Crystal  Space group  Case  Theory  Remark  Result
GaN  -  gallium-on-nitrogen antisite, lowest formation energy configuration for each q  DD-r2SCAN  not checked against measurements  ΔV_rel (q = +1, EF = EV) 17.6 Å3; relaxation volume (charge state +1, electron reservoir at the CBM) 23.6 Å3; strain derivative of the defect formation energy, dE_f/dε, for biaxial tension in the (001) plane, q = +1, EF at the VBM -364 meV/%; formation energy strain slope, uniaxial tension ∥ [100], q = +1, EF − E_VBM = 0 -122 meV/%
monoclinic Ga2O3  -  carbon incorporated on the oxygen sublattice next to a missing oxygen atom, in the energetically most favorable arrangement on its migration route  HSE06  a rival form or path lies close; not checked against measurements  V_rel (q = 0) 10.4 Å3
Nb  Im-3m  interstitial B, in the lowest form on its migration path  RPBE  the same calculation in PBEsol missed its lab check  trace of the relaxation volume tensor 11.2 Å3
tetragonal MoSi2  I4/mmm  aluminum incorporated on the molybdenum sublattice  r2SCAN  -  relaxation volume in a 225-site supercell 3.5 Å3; minimum interatomic distance between the defect atom and Si 2.65 Å; Q_Bader(Al), defect atom 2.01 e
monoclinic ZrO2  -  nitrogen incorporated on the oxygen sublattice next to a missing oxygen atom, lowest formation energy configuration for each q  r2SCAN  not checked against measurements  ΔV_rel (q = +1, EF = EV) 1.0 Å3; relaxation volume (charge state +1, electron reservoir at the CBM) 1.2 Å3; strain derivative of the defect formation energy, dE_f/dε, for biaxial tension in the (001) plane, q = +1, EF at the VBM 22 meV/%; formation energy strain slope, uniaxial tension ∥ [100], q = +1, EF − E_VBM = 0 9 meV/%
monoclinic HfO2  P2_1/c  fluorine incorporated on the oxygen sublattice next to a missing hafnium atom, lowest formation energy configuration for each q  r2SCAN  not checked against measurements  ΔV_rel (q = -3, EF = EV) 8.8 Å3; relaxation volume (charge state -3, electron reservoir at the CBM) 6.2 Å3; strain derivative of the defect formation energy, dE_f/dε, for biaxial tension in the (001) plane, q = -3, EF at the VBM -159 meV/%; formation energy strain slope, uniaxial tension ∥ [100], q = -3, EF − E_VBM = 0 -161 meV/%
beta-Si3N4  -  carbon incorporated on the silicon sublattice next to a missing nitrogen atom, lowest formation energy configuration for each q  HSE06  not checked against measurements  ΔV_rel (q = +1, EF = EV) -10.3 Å3; relaxation volume (charge state +1, electron reservoir at the CBM) -8.1 Å3; strain derivative of the defect formation energy, dE_f/dε, for biaxial tension in the (001) plane, q = +1, EF at the VBM 150 meV/%; strain derivative of the defect formation energy for uniaxial stress along [100] (tensile strain positive), charge state +1, EF at the VBM, minimum over defect orientations -45 meV/%; strain coefficient of the formation energy (tension positive) for uniaxial loading along [100] with free lateral relaxation, most positive over orientations, charge +1, Fermi level at EV 185 meV/%
tetragonal Zr2Si  I4/mcm  silicon-on-zirconium antisite  r2SCAN  -  relaxation volume in a 96-site supercell -5.8 Å3
HfZrO4  Pc  F on O's site next to W on Hf's site, an ordered alloy, in its lowest form at each charge  DD-r2SCAN  not checked against measurements  V_rel (q = 0) 3.5 Å3
tetragonal Al3Nb  I4/mmm  cobalt incorporated on the niobium sublattice, TiAl3 prototype, Pearson symbol tI8  r2SCAN  -  relaxation volume in a 256-site supercell -7.1 Å3; minimum interatomic distance between the defect atom and Al 2.44 Å; displacement of the Co defect atom from its site center 0.23 Å; Q_Bader(Co), defect atom -1.39 e
Al  Fm-3m  Re on Al's site  r2SCAN  the same calculation in PBEsol missed its lab check  trace of the relaxation volume tensor -6.4 Å3; slope of the defect formation energy versus biaxial strain in the (111) plane (tensile positive) 44 meV/%; strain derivative of the defect formation energy under uniaxial tension along [100] 13 meV/%
Rh  Fm-3m  Ta on Rh's site  r2SCAN  -  relaxation volume in a 216-site supercell 3.7 Å3; minimum interatomic distance between the defect atom and Rh 2.69 Å; Q_Bader(Ta), defect atom 1.63 e